Calculated properties

Compound & Symmetry & Method & Result \\
\hline
monoclinic Mg$_2$Pd$_2$Ga(111) & C2/c, no. 15 & DFT (r2SCAN) & surface formation energy 1.13 J/m2 \\
BaCu2SnS4 & P3121 & phonons at Γ and the response to a field (r²SCAN+rVV10) & relative permittivity ε$_r$ (static, AMSET input) 11.4; effective polar-optical-phonon (POP) energy 26 meV \\
rhombohedral Mg$_2$CoZn$_3$(21$\bar{3}$1) & R$\bar{3}$m, no. 166 & DFT (r2SCAN) & vacuum work function 3.89 eV \\
orthorhombic Gd$_4$O$_4$Se$_3$ & Amm2, no. 38 & r²SCAN+rVV10 & formation energy from the elements -3.09 eV per atom \\